When Ti4SnGe6TcF32 (Cm) is calculated with r2SCAN+rVV10, the average volume per atom is 14.6 Å^3/atom.
We ran hybrid DFT (HSE06) on tetragonal ZnN2H4 (No. 122) and found that its computed E_g^dir is 3.84 eV, its theoretical density is 2.25 g/cm3 and its formation energy with respect to competing phases is 11 meV/atom. When ZnN2H4 (phase not stated) is measured, the density is 2.13 g/cm³ (298 K, amorphous powder).